[rev-vdW-DF2] reaction Cu(hfac)(cod)* + H* → Cu(cod)* + Hhfac* on Al/Cu-terminated η2-CuAl(001) (axes b < c < a), Hhfac: hexafluoroacetylacetone (enol), cod: 1,5-cyclooctadiene, hfac: hexafluoroacetylacetonate (remark: this method missed its lab check; an adsorbed state has a lower form, perhaps behind a barrier; a lower path, on which other bonds change too, may exist; the path's real top is probably higher; probably too high; only an estimate, as no saddle converged): E_act vs. separately adsorbed reactants = 1.27 eV
[r2SCAN+rVV10] GeH4 adsorbed on hydroxylated monoclinic HfO2(001), with 7.6 bridging OH per nm², coverage 0.95 per nm², intact: min. d(H–Hf), adsorbate H to surface Hf = 2.70 Å, largest Δd(Ge-H) on adsorption = 0.017 Å
[GGA-PBEsol] single Sn adatom at a type-A step edge (square microfacet) of Hf(0001): distance to the nearest Hf atom at the step's foot = 2.98 Å, Hirshfeld local magnetic moment magnitude at the bottom of the step = 0.00 μ_B
[rev-vdW-DF2] splitting of Si3H8* into SiH3SiH2* and SiH3* on the silicon-terminated (111) face of NiSi2 already carrying 15.6 adsorbed nickel atoms per square nanometer, 1.15 nm² surface supercell (remark: this method missed its lab check on clean surfaces' barriers; an adsorbate has partly split; it may split as it lands; the barrier may be far too high, as the path may not begin at the reactant's lowest pose; the saddle is mainly another motion than the bond's breaking): activation energy from the adsorbed reactant = 0.73 eV
[GGA-PBEsol] anatase titanium(IV) oxide [I4_1/amd], migration of the N interstitial, path: the lowest for long-range travel within one plane, charge -1 (remark: not checked against measurements): lowest eigenvalue of the saddle-point elastic dipole tensor relative to the orientation-averaged ground state (positive for lattice expansion) = -5.3 eV, ΔP2 (ΔP1 ≤ ΔP2 ≤ ΔP3), principal values of the saddle-point elastic dipole minus the orientation-averaged ground-state dipole, positive = expansive = -1.1 eV, largest eigenvalue of ΔPij = Pij(saddle) − ⟨Pij(ground state)⟩ averaged over orientations (positive for lattice expansion) = 2.8 eV
[r2SCAN+rVV10] bare (110)-oriented niobium surface, surface Nb atom (bonded to 10 Nb, and to Cl of the adsorbate; level with the adsorbate-free surface's top heavy atom; one of 7 alike) beside the adsorbed product of the step MoCl5 → MoCl4* + Cl*, areal coverage of 0.81 per square nanometer (remark: the product may have lower forms): smallest bond length d(Nb–Nb) = 2.69 Å, upper end of the Nb–Nb bond-length range = 3.33 Å, bond length between surface Nb and adsorbate Cl = 2.66 Å
[binary-encounter-Bethe (BEB) theory on G0W0 levels//ωB97X-D3(BJ)] gaseous SiOF, name: fluorooxosilicon (remark: not checked against measurements): rate coefficient for ionization by electron impact (Maxwell–Boltzmann distribution, k_BT_e = 2 eV) = 6.9e-17 m³/s, rate coefficient for ionization by electron impact (Maxwell–Boltzmann distribution, k_BT_e = 3 eV) = 7.1e-16 m³/s, rate coefficient for ionization by electron impact (Maxwell–Boltzmann distribution, k_BT_e = 5 eV) = 5.5e-15 m³/s, rate coefficient for ionization by electron impact (Maxwell–Boltzmann distribution, k_BT_e = 10 eV) = 3.2e-14 m³/s
[HSE06 on r2SCAN geometries] amorphous In-Ga oxide (In:Ga = 2:1), O atom (bonded to 2 In and 1 Ga; 3.05 Å from the defect) at an O vacancy holding two H (charge +2; as one H on metal and a hydroxyl; the missing O was bonded to 4 In; nearest metals In at 2.1 Å, In at 2.2 Å, In at 2.5 Å, In at 2.6 Å and Ga at 3.6 Å) (remark: such values missed their lab check; a learned potential made the glass): oxygen-17 quadrupolar coupling C_Q = -4.43 MHz
[DFT-LDA] wurtzite-type GaN with magnesium substituted on 6.25% and tungsten on 2.08% of the cation sites, stress-free, one Ga44Mg3WN48 SQS, homogeneous ferroelectric reversal along the path through the layered-hexagonal nonpolar reference (remark: not checked against measurements): polarisation switching barrier = 406.0 meV per formula unit, energy of the switched state relative to the initial state, with the dopant sites unchanged = -3.1 meV per formula unit, Ps = ΔP/2 along the c axis = 134.7 μC/cm2
[optB88-vdW//rev-vdW-DF2] decomposition of the NiI adsorbate to Ni and I adatoms on aluminum-terminated NiAl(100) (remark: the same calculation in rev-vdW-DF2 missed its lab check): activation energy from the adsorbed reactant = 0.26 eV
[HSE06 on r2SCAN geometries] amorphous ternary oxide containing gallium and zinc in a mole ratio of 1 to 1, O atom (bonded to 2 Ga and 1 Zn; 2.73 Å from the defect) at interstitial H (charge -1; as H on metal; nearest metals Zn at 1.7 Å, Zn at 1.8 Å, Ga at 3.0 Å, Ga at 3.1 Å and Ga at 3.1 Å) (remark: such values missed their lab check; a learned potential made the glass; usually not the lowest form at this charge): oxygen-17 quadrupolar coupling C_Q = -4.86 MHz
[r²SCAN] V_O with NH added, near the amorphous SiO2/amorphous InGaZnO4 interface, at a depth of 1.6 Å in amorphous SiO2 from interface 1 (remark: one site in one model; shallow levels aren't counted): equilibrium charge state over the entire bandgap of amorphous InGaZnO4 = 0.00 e
[r2SCAN+rVV10] Sc,Mo-codoped polar orthorhombic ZrO2 (Pca2₁) with 6.25% Sc and 3.12% Mo on the cation sites, unstressed, disorder represented by a single Zr29Sc2MoO64 quasirandom cell: average length of bonds to Sc = 2.150 Å
[r2SCAN+rVV10] α-cristobalite SiO2(101) with a surface F concentration of 4.9 × 10¹⁴ atoms/cm², etch step (*O)SiF3 + ClF3(g) → *OClF2 + SiF4(g) (ClF3 breaking the last Si-O back bond; once the site has reacted with 2 HF), 1.63 nm² supercell (remark: other bonds change too): ZPE correction to the reaction energy (separated reactants → separated products) = 0.00 eV
[LAK on r2SCAN geometries] amorphous In-Ga oxide (In:Ga = 1:1), O atom (bonded to 3 In and 1 Ga; 3.15 Å from the defect) at an O vacancy with one H 3.4 Å away (charge -1; as H on metal; the missing O was bonded to 3 In and 1 Ga; the metals nearest to the vacant site are In at 1.5 Å, In at 2.0 Å, Ga at 2.2 Å, In at 3.3 Å and Ga at 3.6 Å) (remark: such values missed their lab check; a learned potential made the glass; metals trap two of the electrons, and in HSE06 such forms are almost never as stable as charge +1): oxygen-17 quadrupolar coupling C_Q = 2.25 MHz
[rev-vdW-DF2] a-InGaZnO4 with 6.9 surface OH sites per nm², band of the antisymmetric deformation of CH3 bonded to C (mixed with the scissor of CH2 bonded to C and N; 4 modes per cell) at the reacting site before the step O-H* + O-SiH2(NEt2)* → (O)2SiH2* + HNEt2 (earlier: SiH2(NEt2)2 binds at O-H and loses NEt2 as HNEt2), 1.2 nm² supercell (remark: not checked against measurements; one small patch, and a learned potential made the glass): out-of-plane IR intensity per cell = 4.3 km/mol
[r²SCAN] amorphous In-Ga oxide (In:Ga = 1:2), Ga atom (neighbours O at 1.80, 1.81, 1.83 and 1.93 Å; nearest metal Ga at 2.82 Å; 2.68 Å from the defect) at an O vacancy (charge +2; the missing O was bonded to 2 Ga; nearest metals Ga at 1.9 Å, Ga at 2.7 Å, Ga at 2.8 Å, In at 2.8 Å and Ga at 3.1 Å) (remark: such values missed their lab check; a learned potential made the glass): ⁷¹Ga quadrupolar coupling constant C_Q = 24.5 MHz, EFG tensor asymmetry = 0.26
[BEEF-vdW on rev-vdW-DF2 geometries] clean β-Ga2O3(010), ordered monolayer of the thiol C4H10S (R-SH → RS* + H*, R = butyl, H* on a surface anion) (remark: this kind of calculation missed its lab check): SAM packing density with the lowest energy per adsorbate (1.46 vs 2.91 vs 4.37) = 1.46 molecules/nm²
[ωB97M-V//ωB97X-D3(BJ)] gas-phase dissociation AlCl2(hmds)⁻ → AlCl2⁻ + hmds, hmds: bis(trimethylsilyl)amido (remark: not checked against measurements): dissociation energy at 0 K = 3.23 eV
[HISS] hexagonal lanthanum sesquioxide [P-3m1], Sc_La, spin state with total moment 1 μB for defect charge +1 and 0 μB for defect charge 0 (remark: such values missed their lab check): vertical emission energy for radiative capture of an electron by the defect in charge state +1 = 3.58 eV, optical ionization energy (vertical) for electron detrapping from charge 0 = 5.88 eV
[r²SCAN] an N vacancy near the interface of SiO2 on Si3N4 (model 2), 4.9 Å into the amorphous Si3N4 from interface 2, at a site bonded to 3 Si (remark: one site in one model; the same calculation in HSE06 missed its lab check): E(+1/-1) − EV, with EV of amorphous Si3N4 = 1.71 eV
[G0W0@ωB97X-D3(BJ)//ωB97X-D3(BJ)] gaseous InH3(OH2), name: aquatrihydridoindium: binding energy of occupied level 1, counted from the highest, with levels of like energy grouped = 10.1 eV
[RPBE on r2SCAN geometries] IrO2 (iridium(IV) oxide) [P4_2/mnm], Cr diffusing by the vacancy mechanism, Ir-site substitutional–vacancy pair, vacancy also on the Ir site (remark: not checked against measurements; activation energies built on it missed their lab check): migration barrier in all three dimensions = 3.90 eV, highest saddle-point energy for solute jumps, relative to the most stable solute–vacancy pair = 2.57 eV
[r2SCAN+rVV10] Si36F8O68 model of FSG (SiOF) containing 7 atom % F, reaction Si-O + H2S → Si-SH + H-O of one molecule with one Si-O bond, at one 1.62 Å bond picked for a low transition state, with the attacked Si bonded to 1 F and 3 O, and the leaving O to 2 Si at an angle of 122° to the bond, at the transition state (remark: the glass is a bond-switching model): net Bader charge of the silicon atom under attack = 3.17 e, net atomic charge of the leaving O from Bader analysis = -1.53 e, AIM charge on the sulfur atom from the reactant molecule = -0.48 e, QTAIM charge of the transferred H atom = 0.49 e